{"formula": "xenotime-type DyAsO4", "xc": "Boltzmann equation in the hybrid HSE06", "relative coherence contribution to the lattice thermal conductivity at 300 K (BTE, HSE06) [%]": 2.89, "lattice thermal conductivity anisotropy ratio κ_max/κ_min at 300 K (BTE, HSE06)": 1.33, "phonon thermal conductivity κph at 300 K in the direction of poorest heat conduction, calculated with HSE06 [W/(m·K)]": 9.00, "HSE06 mean relative line width of the phonon modes at 300 K from the Peierls-Boltzmann equation [%]": 1.31, "direction-averaged lattice thermal conductivity κ_lat at 300 K from the HSE06 phonon BTE [W/(m·K)]": 10.01}
{"formula": "TmCu3S3", "sg": "R-3", "xc": "Boltzmann equation in the hybrid HSE06", "relative coherence contribution to the lattice thermal conductivity at 300 K (BTE, HSE06) [%]": 18.00, "κL,max/κL,min (HSE06, 300 K)": 1.04, "phonon thermal conductivity κph at 300 K in the direction of poorest heat conduction, calculated with HSE06 [W/(m·K)]": 1.31, "mean relative phonon linewidth at 300 K (HSE06) [%]": 4.6, "direction-averaged lattice thermal conductivity κ_lat at 300 K from the HSE06 phonon BTE [W/(m·K)]": 1.35}
{"formula": "CdV2O10P2", "sg": "Fdd2, #43", "xc": "Boltzmann equation in the hybrid HSE06", "relative coherence contribution to the lattice thermal conductivity at 300 K (BTE, HSE06) [%]": 46.89, "HSE06 mean relative line width of the phonon modes at 300 K from the Peierls-Boltzmann equation [%]": 5.52}
{"formula": "ordered BeSe0.5S0.5", "sg": "P-4m2, #115", "xc": "Boltzmann equation in the hybrid HSE06", "relative coherence contribution to the lattice thermal conductivity at 300 K (BTE, HSE06) [%]": 0.08, "κL,max/κL,min (HSE06, 300 K)": 1.39, "phonon thermal conductivity κph at 300 K in the direction of poorest heat conduction, calculated with HSE06 [W/(m·K)]": 66.74, "mean relative phonon linewidth at 300 K (HSE06) [%]": 0.2, "direction-averaged lattice thermal conductivity κ_lat at 300 K from the HSE06 phonon BTE [W/(m·K)]": 84.21}